Calculated properties

When gaseous SnCl2(AsH3) (name: (arsine)dichlorotin) is calculated with binary-encounter-Bethe (BEB) theory on G0W0 levels//ωB97X-D3(BJ) (remark: not checked against measurements), the total electron-impact ionization cross section at 10 eV is 0.157 Å², the total electron-impact ionization cross section at 12 eV is 1.14 Å², the total electron-impact ionization cross section at 15 eV is 3.92 Å², the total electron-impact ionization cross section at 20 eV is 8.40 Å², the total electron-impact ionization cross section at 30 eV is 13.7 Å² and the total electron-impact ionization cross section at 50 eV is 17.0 Å².

When gaseous AlCl(OSiH3) (name: chloro(siloxo)aluminium) is calculated with binary-encounter-Bethe (BEB) theory on G0W0 levels//ωB97X-D3(BJ) (remark: not checked against measurements), the total electron-impact ionization cross section at 10 eV is 0.139 Å², the total electron-impact ionization cross section at 12 eV is 0.432 Å², the total electron-impact ionization cross section at 15 eV is 2.00 Å², the total electron-impact ionization cross section at 20 eV is 5.02 Å², the total electron-impact ionization cross section at 30 eV is 8.92 Å² and the total electron-impact ionization cross section at 50 eV is 11.7 Å².

When gaseous Mg(vinyl)2 (name: divinylmagnesium) is calculated with binary-encounter-Bethe (BEB) theory on Hartree-Fock orbitals with an ωB97M-V threshold (remark: not checked against measurements), the total electron-impact ionization cross section at 10 eV is 0.297 Å² and the total electron-impact ionization cross section at 12 eV is 1.48 Å².

When gaseous GaMe2(SiH3) (name: dimethyl(silyl)gallium) is calculated with binary-encounter-Bethe (BEB) theory on G0W0 levels//ωB97X-D3(BJ) (remark: not checked against measurements), the total electron-impact ionization cross section at 10 eV is 0.129 Å², the total electron-impact ionization cross section at 12 eV is 0.746 Å², the total electron-impact ionization cross section at 15 eV is 2.57 Å², the total electron-impact ionization cross section at 20 eV is 6.23 Å², the total electron-impact ionization cross section at 30 eV is 11.0 Å² and the total electron-impact ionization cross section at 50 eV is 14.3 Å².

We ran binary-encounter-Bethe (BEB) theory on G0W0 levels//ωB97X-D3(BJ) on gaseous SnH3(NHMe) (name: trihydrido(methylamido)tin) (remark: not checked against measurements) and found that its total electron-impact ionization cross section at 10 eV is 0.154 Å², its total electron-impact ionization cross section at 12 eV is 0.505 Å², its total electron-impact ionization cross section at 15 eV is 1.95 Å², its total electron-impact ionization cross section at 20 eV is 4.65 Å², its total electron-impact ionization cross section at 30 eV is 8.24 Å² and its total electron-impact ionization cross section at 50 eV is 10.7 Å².

When gaseous InCl2(OH2) (name: aquadichloroindium) is calculated with binary-encounter-Bethe (BEB) theory on G0W0 levels//ωB97X-D3(BJ) (remark: not checked against measurements), the total electron-impact ionization cross section at 10 eV is 0.135 Å², the total electron-impact ionization cross section at 12 eV is 0.632 Å², the total electron-impact ionization cross section at 15 eV is 2.63 Å², the total electron-impact ionization cross section at 20 eV is 5.69 Å², the total electron-impact ionization cross section at 30 eV is 9.72 Å² and the total electron-impact ionization cross section at 50 eV is 13.1 Å².

When gaseous PtMe2 (name: dimethylplatinum) is calculated with binary-encounter-Bethe (BEB) theory on G0W0 levels//ωB97X-D3(BJ) (remark: not checked against measurements), the total electron-impact ionization cross section at 10 eV is 0.627 Å², the total electron-impact ionization cross section at 12 eV is 1.67 Å², the total electron-impact ionization cross section at 15 eV is 3.61 Å², the total electron-impact ionization cross section at 20 eV is 7.01 Å², the total electron-impact ionization cross section at 30 eV is 11.3 Å² and the total electron-impact ionization cross section at 50 eV is 14.5 Å².

We ran binary-encounter-Bethe (BEB) theory on G0W0 levels//ωB97X-D3(BJ) on gaseous InBr2 (name: indium dibromide) (remark: not checked against measurements) and found that its total electron-impact ionization cross section at 10 eV is 0.134 Å², its total electron-impact ionization cross section at 12 eV is 1.06 Å², its total electron-impact ionization cross section at 15 eV is 3.46 Å², its total electron-impact ionization cross section at 20 eV is 6.70 Å², its total electron-impact ionization cross section at 30 eV is 10.3 Å² and its total electron-impact ionization cross section at 50 eV is 12.8 Å².

We ran binary-encounter-Bethe (BEB) theory on Hartree-Fock orbitals with an ωB97M-V threshold on gaseous Mg(EtCp)(OH) (name: (ethylcyclopentadienyl)(hydroxo)magnesium) (remark: not checked against measurements) and found that its total electron-impact ionization cross section at 10 eV is 0.530 Å², its total electron-impact ionization cross section at 12 eV is 1.36 Å², its total electron-impact ionization cross section at 15 eV is 3.11 Å², its total electron-impact ionization cross section at 20 eV is 7.20 Å², its total electron-impact ionization cross section at 30 eV is 13.4 Å² and its total electron-impact ionization cross section at 50 eV is 18.6 Å².

When gaseous In(NCO) (name: (isocyanato)indium) is calculated with binary-encounter-Bethe (BEB) theory on G0W0 levels//ωB97X-D3(BJ) (remark: not checked against measurements), the total electron-impact ionization cross section at 10 eV is 0.0339 Å², the total electron-impact ionization cross section at 12 eV is 0.581 Å², the total electron-impact ionization cross section at 15 eV is 1.52 Å², the total electron-impact ionization cross section at 20 eV is 3.34 Å², the total electron-impact ionization cross section at 30 eV is 5.91 Å² and the total electron-impact ionization cross section at 50 eV is 8.42 Å².

We ran binary-encounter-Bethe (BEB) theory on G0W0 levels//ωB97X-D3(BJ) on gaseous ScEt2(NH2) (name: amidodiethylscandium) (remark: not checked against measurements) and found that its total electron-impact ionization cross section at 10 eV is 0.815 Å², its total electron-impact ionization cross section at 12 eV is 1.87 Å², its total electron-impact ionization cross section at 15 eV is 4.16 Å², its total electron-impact ionization cross section at 20 eV is 8.65 Å², its total electron-impact ionization cross section at 30 eV is 14.7 Å² and its total electron-impact ionization cross section at 50 eV is 19.3 Å².

We ran binary-encounter-Bethe (BEB) theory on G0W0 levels//ωB97X-D3(BJ) on gaseous SiFI (name: fluoroiodosilylene) (remark: not checked against measurements) and found that its total electron-impact ionization cross section at 10 eV is 0.0475 Å², its total electron-impact ionization cross section at 12 eV is 1.03 Å², its total electron-impact ionization cross section at 15 eV is 2.61 Å², its total electron-impact ionization cross section at 20 eV is 4.89 Å², its total electron-impact ionization cross section at 30 eV is 7.75 Å² and its total electron-impact ionization cross section at 50 eV is 9.53 Å².

We ran binary-encounter-Bethe (BEB) theory on G0W0 levels//ωB97X-D3(BJ) on gaseous YI3 (name: yttrium triiodide) (remark: not checked against measurements) and found that its total electron-impact ionization cross section at 10 eV is 0.0541 Å², its total electron-impact ionization cross section at 12 eV is 2.69 Å², its total electron-impact ionization cross section at 15 eV is 7.28 Å², its total electron-impact ionization cross section at 20 eV is 12.6 Å², its total electron-impact ionization cross section at 30 eV is 18.4 Å² and its total electron-impact ionization cross section at 50 eV is 21.2 Å².

We ran binary-encounter-Bethe (BEB) theory on G0W0 levels//ωB97X-D3(BJ) on gaseous CrH2 (name: chromium dihydride) (remark: not checked against measurements) and found that its total electron-impact ionization cross section at 10 eV is 0.0686 Å², its total electron-impact ionization cross section at 12 eV is 0.648 Å², its total electron-impact ionization cross section at 15 eV is 1.64 Å², its total electron-impact ionization cross section at 20 eV is 2.90 Å², its total electron-impact ionization cross section at 30 eV is 4.31 Å² and its total electron-impact ionization cross section at 50 eV is 5.27 Å².

When gaseous RhF(CO)2 (name: dicarbonylfluororhodium) is calculated with binary-encounter-Bethe (BEB) theory on G0W0 levels//ωB97X-D3(BJ) (remark: not checked against measurements), the total electron-impact ionization cross section at 10 eV is 0.0413 Å², the total electron-impact ionization cross section at 12 eV is 0.489 Å², the total electron-impact ionization cross section at 15 eV is 1.52 Å², the total electron-impact ionization cross section at 20 eV is 3.69 Å², the total electron-impact ionization cross section at 30 eV is 7.53 Å² and the total electron-impact ionization cross section at 50 eV is 11.1 Å².

We ran binary-encounter-Bethe (BEB) theory on G0W0 levels//ωB97X-D3(BJ) on gaseous SnClBr2 (name: dibromochlorotin) (remark: not checked against measurements) and found that its total electron-impact ionization cross section at 10 eV is 0.0588 Å², its total electron-impact ionization cross section at 12 eV is 0.669 Å², its total electron-impact ionization cross section at 15 eV is 3.43 Å², its total electron-impact ionization cross section at 20 eV is 7.62 Å², its total electron-impact ionization cross section at 30 eV is 12.6 Å² and its total electron-impact ionization cross section at 50 eV is 15.7 Å².

We ran binary-encounter-Bethe (BEB) theory on G0W0 levels//ωB97X-D3(BJ) on gaseous S(OMe)2 (name: dimethoxosulfur) (remark: not checked against measurements) and found that its total electron-impact ionization cross section at 10 eV is 0.200 Å², its total electron-impact ionization cross section at 12 eV is 0.648 Å², its total electron-impact ionization cross section at 15 eV is 1.74 Å², its total electron-impact ionization cross section at 20 eV is 4.32 Å², its total electron-impact ionization cross section at 30 eV is 8.42 Å² and its total electron-impact ionization cross section at 50 eV is 12.0 Å².

When gaseous Zr(NCO)(NMe2)3 (name: tris(dimethylamido)(isocyanato)zirconium) is calculated with binary-encounter-Bethe (BEB) theory on G0W0 levels//ωB97X-D3(BJ) (remark: not checked against measurements), the total electron-impact ionization cross section at 10 eV is 0.715 Å², the total electron-impact ionization cross section at 12 eV is 2.21 Å², the total electron-impact ionization cross section at 15 eV is 5.32 Å², the total electron-impact ionization cross section at 20 eV is 12.9 Å², the total electron-impact ionization cross section at 30 eV is 24.0 Å² and the total electron-impact ionization cross section at 50 eV is 33.3 Å².

When gaseous GeEt2 (name: diethylgermanium) is calculated with binary-encounter-Bethe (BEB) theory on G0W0 levels//ωB97X-D3(BJ) (remark: not checked against measurements), the total electron-impact ionization cross section at 10 eV is 0.587 Å², the total electron-impact ionization cross section at 12 eV is 1.43 Å², the total electron-impact ionization cross section at 15 eV is 3.31 Å², the total electron-impact ionization cross section at 20 eV is 7.25 Å², the total electron-impact ionization cross section at 30 eV is 12.5 Å² and the total electron-impact ionization cross section at 50 eV is 16.3 Å².

We ran binary-encounter-Bethe (BEB) theory on G0W0 levels//ωB97X-D3(BJ) on gaseous Se(SH) (name: (sulfanyl)selenium) (remark: not checked against measurements) and found that its total electron-impact ionization cross section at 10 eV is 0.233 Å², its total electron-impact ionization cross section at 12 eV is 0.969 Å², its total electron-impact ionization cross section at 15 eV is 2.42 Å², its total electron-impact ionization cross section at 20 eV is 4.60 Å², its total electron-impact ionization cross section at 30 eV is 7.22 Å² and its total electron-impact ionization cross section at 50 eV is 8.77 Å².

We ran binary-encounter-Bethe (BEB) theory on G0W0 levels//ωB97X-D3(BJ) on gaseous CF2I2 (name: difluorodiiodomethane) (remark: not checked against measurements) and found that its total electron-impact ionization cross section at 10 eV is 0.0206 Å², its total electron-impact ionization cross section at 12 eV is 1.07 Å², its total electron-impact ionization cross section at 15 eV is 3.22 Å², its total electron-impact ionization cross section at 20 eV is 6.25 Å², its total electron-impact ionization cross section at 30 eV is 10.4 Å² and its total electron-impact ionization cross section at 50 eV is 13.4 Å².

We ran binary-encounter-Bethe (BEB) theory on G0W0 levels//ωB97X-D3(BJ) on gaseous PPhCl2 (name: dichloro(phenyl)phosphine) (remark: not checked against measurements) and found that its total electron-impact ionization cross section at 10 eV is 0.141 Å², its total electron-impact ionization cross section at 12 eV is 1.18 Å², its total electron-impact ionization cross section at 15 eV is 4.03 Å², its total electron-impact ionization cross section at 20 eV is 9.48 Å², its total electron-impact ionization cross section at 30 eV is 17.1 Å² and its total electron-impact ionization cross section at 50 eV is 23.0 Å².

When gaseous AsF (name: arsenic monofluoride) is calculated with binary-encounter-Bethe (BEB) theory on G0W0 levels//ωB97X-D3(BJ) (remark: not checked against measurements), the total electron-impact ionization cross section at 10 eV is 0.0794 Å², the total electron-impact ionization cross section at 12 eV is 0.446 Å², the total electron-impact ionization cross section at 15 eV is 0.946 Å², the total electron-impact ionization cross section at 20 eV is 1.96 Å², the total electron-impact ionization cross section at 30 eV is 3.43 Å² and the total electron-impact ionization cross section at 50 eV is 4.58 Å².